DFT results

With r²SCAN+U, we obtain for CoKLaO₄ [P4/nmm, #129] a calculated bandgap of 0.0 eV.